Computed values

When a Si atom (bonded to O and 3 Ir of the surface) of reacted SiH3 (split into Si (on Ir and O), OH (with O from the slab, with no bond to the surface) and 2 × H (on Ir)) on p(2×2)-O/Ir(111) (0.25 ML, fcc hollow) (surface coverage 0.98 nm⁻²) is calculated with RPBE ΔSCF on r2SCAN+rVV10 geometries (remark: not checked against measurements; other products may be lower), the Si 2p3/2 CLS relative to Si coordinated to 4 H in an isolated SiH$_{4}$ molecule, with the pre-adsorption surface work function added is -1.21 eV.
When a Si atom (in Cl2Si; bonded to 2 Cl, and to 3 Ru of the surface) of reacted SiH2Cl2 (split into Cl2Si (on Ru) and 2 × H (on Ru)) on pristine ruthenium (0001) substrate (surface coverage 0.99 nm⁻²) is calculated with RPBE ΔSCF on r2SCAN+rVV10 geometries (remark: not checked against measurements; other products may be lower), the Si 2p3/2 core-level shift relative to Si bonded to 2 H and 2 Cl in gas-phase SiH$_{2}$Cl$_{2}$ after adding the work function of the adsorbate-free surface is -3.62 eV.
When a Si atom (bonded to C and 3 Cl, and to N of the surface) of intact adsorbed Si(nPr)Cl3 on pristine TiN(100) (surface coverage 0.86 nm⁻²) is calculated with RPBE ΔSCF on r2SCAN+rVV10 geometries (remark: not checked against measurements; at best metastable, as a reacted form is lower; a bond of the surface opens), the core-level Si 2p3/2 binding-energy shift (relative to Si bonded to C and 3 Cl in gaseous Si(nPr)Cl3, after adding the adsorbate-free surface's work function) is -3.74 eV.
When a Si atom (in CH3Si; bonded to C, and to 2 Ru and Al of the surface) of reacted SiMeCl3 (split into CH3Si (on Al and Ru) and 3 × Cl (on Al and Ru)) on bare RuAl(110) (coverage 1.00 per nm²) is calculated with PBEsol ΔSCF on r2SCAN+rVV10 geometries (remark: not checked against measurements; other products may be lower), the core-level Si 2p3/2 binding-energy shift (relative to Si bonded to C and 3 Cl in gaseous SiMeCl3, after adding the adsorbate-free surface's work function) is -4.61 eV.
When a Si atom (in Cl3Si; bonded to 3 Cl, and to N of the surface) of reacted SiCl4 (split into Cl3H2NSi (with NH2 from the slab, with no bond to the surface) and Cl (on Al)) on (3NH$_{2}$ + NH$_{3}$)/AlN(0001) with one adsorbate on each top-layer Al (surface coverage 1.00 nm⁻²) is calculated with r2SCAN ΔSCF on r2SCAN+rVV10 geometries (remark: not checked against measurements; the slab has an unscreened polarization field; other products may be lower), the Si 2p3/2 core-level shift with respect to Si bound to 4 Cl atoms in gaseous SiCl$_{4}$ is -2.52 eV, the initial-state contribution to the Si 2p3/2 core-level shift relative to Si bonded to 4 Cl in gas-phase SiCl$_{4}$ is -1.75 eV and the final-state relaxation contribution to the Si 2p3/2 chemical shift from silicon bonded to 4 chlorine atoms in the free SiCl$_{4}$ molecule is -0.77 eV.
When a Si atom (in C2H7OSi; bonded to O and 2 C, and to O of the surface) of reacted SiMe3(OH) (split into C2H7OSi (on Al and O) and CH3 (on Al)) on Al$_{2}$O$_{3}$(0001) (α phase, clean surface) (surface coverage 0.73 nm⁻²) is calculated with PBEsol ΔSCF on r2SCAN+rVV10 geometries (remark: not checked against measurements; other products may be lower), the core-level Si 2p3/2 binding-energy shift (relative to Si bonded to O and 3 C in gaseous SiMe3(OH)) is 0.81 eV.
When a Si atom (in C3H9Si; bonded to 3 C, and to N of the surface) of the adsorbed product of the step N-H* + SiMe3(NMe2) → N-SiMe3* + HNMe2 on aminated (001) surface of monoclinic HfO$_{2}$ with 3.8 bridging NH$_{2}$ and 3.8 bridging OH groups per nm² (surface coverage 0.95 nm⁻²) is calculated with r2SCAN ΔSCF on r2SCAN+rVV10 geometries (remark: not checked against measurements; the surface is metastable, as it has a lower form; the product may have lower forms), the Si 2p3/2 core-level shift relative to Si bonded to N and 3 C in gas-phase SiMe3(NMe2) is -1.14 eV, the initial-state part of the Si 2p3/2 shift (relative to Si bonded to N and 3 C in gaseous SiMe3(NMe2)) is -0.10 eV and the final-state (screening) part of the Si 2p3/2 shift (relative to Si bonded to N and 3 C in gaseous SiMe3(NMe2)) is -1.04 eV.
We ran r2SCAN ΔSCF on r2SCAN+rVV10 geometries on a Si atom (in SiH2; bonded to 2 H, and to 2 O of the surface) of reacted SiH2I2 (split into SiH2 (on O), I (on Zn) and I (on In)) on amorphous InGaZnO4 with 6.9 OH per nm² (coverage 0.86 per nm²) (remark: not checked against measurements; one small patch, and a learned potential made the glass; the surface is metastable, as it has a lower form; other products may be lower) and found that its Si 2p3/2 core-level shift relative to Si bonded to 2 H and 2 I in gas-phase SiH$_{2}$I$_{2}$ is -2.12 eV, its Si 2p3/2 core-level shift in the initial-state approximation, referenced to Si with 2 H and 2 I bonded neighbours in gaseous SiH$_{2}$I$_{2}$ is -1.74 eV and its electronic relaxation component of the Si 2p3/2 core-electron binding energy (CEBE) shift from Si coordinated by 2 H and 2 I in gas-phase SiH$_{2}$I$_{2}$ is -0.38 eV.
We ran r2SCAN ΔSCF on r2SCAN+rVV10 geometries on a Si atom (in Cl2Si; bonded to 2 Cl, and to 3 Rh of the surface) of reacted SiH2Cl2 (split into Cl2Si (on Rh) and 2 × H (on Rh)) on bare Rh(111) (coverage 1.01 per nm²) (remark: not checked against measurements; other products may be lower) and found that its Si 2p3/2 core-level shift relative to Si bonded to 2 H and 2 Cl in gas-phase SiH$_{2}$Cl$_{2}$ after adding the work function of the adsorbate-free surface is -3.29 eV, its Si 2p3/2 core-level shift in the initial-state approximation, referenced to Si with 2 H and 2 Cl bonded neighbors in gaseous SiH$_{2}$Cl$_{2}$, with the pre-adsorption work function added is 0.20 eV and its final-state (screening) part of the Si 2p3/2 shift (relative to Si bonded to 2 H and 2 Cl in gaseous SiH2Cl2, after adding the adsorbate-free surface's work function) is -3.49 eV.
We ran HSE06 ΔSCF on r2SCAN+rVV10 geometries on a Si atom (bonded to 3 Cl and Si) of intact adsorbed Si2Cl6 on β-Si$_{3}$N$_{4}$(0001) termination carrying 6.0 NH$_{2}$ + 6.0 NH per nm² (surface coverage 0.67 nm⁻²) (remark: not checked against measurements) and found that its BE(Si 2p3/2) − BE(Si 2p3/2, Si bonded to 3 Cl and Si in Si$_{2}$Cl$_{6}$ gas) is -2.53 eV.
We ran RPBE ΔSCF on r2SCAN+rVV10 geometries on a Si atom (bonded to 4 Br) of intact adsorbed SiBr4 on NiSi(010) (clean surface, Pnma indexing, b = shortest axis) (surface coverage 0.89 nm⁻²) (remark: not checked against measurements; the thin slab distorts; the surface is metastable, as it has a lower form; at best metastable, as a reacted form is lower) and found that its Si 2p3/2 CLS relative to Si coordinated to 4 Br in an isolated SiBr$_{4}$ molecule, with the pre-adsorption surface work function added is -2.30 eV.
We ran r2SCAN ΔSCF on r2SCAN+rVV10 geometries on a Si atom (in C6H16NSi; bonded to 2 H and N, and to O of the surface) of reacted SiH3(NiPr2) (split into C6H16NSi (on O) and H (on Si)) on SiO$_{2}$ (amorphous, 4.1 surface OH per nm²) (surface coverage 0.69 nm⁻²) (remark: not checked against measurements; one small patch, and a learned potential made the glass; the surface is metastable, as it has a lower form; other products may be lower) and found that its shift in Si 2p3/2 binding energy from that of Si bonded to 3 H and N in SiH$_{3}$(NiPr$_{2}$) vapor is 1.10 eV, its initial-state part of the Si 2p3/2 shift (relative to Si bonded to 3 H and N in gaseous SiH3(NiPr2)) is 1.72 eV and its final-state (screening) part of the Si 2p3/2 shift (relative to Si bonded to 3 H and N in gaseous SiH3(NiPr2)) is -0.62 eV.
We ran PBEsol ΔSCF on r2SCAN+rVV10 geometries on a Si atom (in C3H9Si; bonded to 3 C, and to N of the surface) of the adsorbed product of the step SiMe3(NMe2) → SiMe3* + NMe2* on pristine GaN(10$\bar{1}$0) (surface coverage 1.01 nm⁻²) (remark: not checked against measurements; the product may have lower forms) and found that its Si 2p3/2 core-level shift relative to Si bonded to N and 3 C in gas-phase SiMe3(NMe2) is -0.40 eV.
When a Si atom (bonded to 3 H and N, and to 3 Mo of the surface) of intact adsorbed SiH3(NiPr2) on bare Mo(110) (coverage 0.89 per nm²) is calculated with RPBE ΔSCF on r2SCAN+rVV10 geometries (remark: not checked against measurements; at best metastable, as a reacted form is lower), the Si 2p3/2 core-electron binding energy shift (ΔCEBE) relative to Si attached to 3 H and N in an isolated SiH$_{3}$(NiPr$_{2}$) molecule, once the adsorbate-free surface's work function is added is -1.51 eV.
We ran r2SCAN ΔSCF on r2SCAN+rVV10 geometries on a Si atom (in ClH2Si; bonded to 2 H and Cl, and to 3 Cu of the surface) of reacted SiH3Cl (split into ClH2Si (on Cu) and H (on Cu)) on pristine copper (111) substrate (surface coverage 1.14 nm⁻²) (remark: not checked against measurements; other products may be lower) and found that its Si 2p3/2 core-electron binding energy shift (ΔCEBE) relative to Si attached to 3 H and Cl in an isolated SiH$_{3}$Cl molecule, once the adsorbate-free surface's work function is added is -2.93 eV, its initial-state part of the Si 2p3/2 shift (relative to Si bonded to 3 H and Cl in gaseous SiH3Cl, after adding the adsorbate-free surface's work function) is 0.56 eV and its final-state (screening) part of the Si 2p3/2 shift (relative to Si bonded to 3 H and Cl in gaseous SiH3Cl, after adding the adsorbate-free surface's work function) is -3.49 eV.
When a Si atom (in C3H9Si; bonded to 3 C, and to O of the surface) of the adsorbed product of the step SiMe3(NMe2) → SiMe3* + NMe2* on pristine anatase TiO$_{2}$(101) (surface coverage 0.86 nm⁻²) is calculated with PBEsol ΔSCF on r2SCAN+rVV10 geometries (remark: not checked against measurements; the product may have lower forms), the Si 2p3/2 core-level shift relative to Si bonded to N and 3 C in gas-phase SiMe3(NMe2) is 0.37 eV.
We ran RPBE ΔSCF on r2SCAN+rVV10 geometries on a Si atom (in C3H9Si; bonded to 3 C, and to 3 W of the surface) of reacted SiMe3Cl (split into C3H9Si (on W) and Cl (on W)) on pristine tungsten (110) substrate (surface coverage 0.88 nm⁻²) (remark: not checked against measurements; other products may be lower) and found that its Si 2p3/2 XPS chemical shift vs. Si bonded to 3 C and Cl in TMCS vapor with the work function of the adsorbate-free surface added is -2.21 eV.
We ran PBEsol ΔSCF on r2SCAN+rVV10 geometries on a Si atom (bonded to N and 3 C; one of 2 alike) of intact adsorbed SiMe3(NHSiMe3) on p(2×2) asymmetric-dimer reconstruction of clean Si(100) (surface coverage 0.85 nm⁻²) (remark: not checked against measurements; at best metastable, as a reacted form is lower) and found that its core-level Si 2p3/2 binding-energy shift (relative to Si bonded to N and 3 C in gaseous SiMe3(NHSiMe3)) is 0.64 eV.
When a Si atom (bonded to 3 H and N; one of 2 alike) of intact adsorbed trisilylamine on bare (001) surface of C54-TiSi$_{2}$ (surface coverage 0.64 nm⁻²) is calculated with RPBE ΔSCF on r2SCAN+rVV10 geometries (remark: not checked against measurements; the thin slab distorts; the surface is metastable, as it has a lower form; at best metastable, as a reacted form is lower; a bond of the surface opens), the Si 2p3/2 core-electron binding energy shift (ΔCEBE) relative to Si attached to 3 H and N in an isolated SiH$_{3}$(NSi$_{2}$H$_{6}$) molecule, once the adsorbate-free surface's work function is added is -2.04 eV.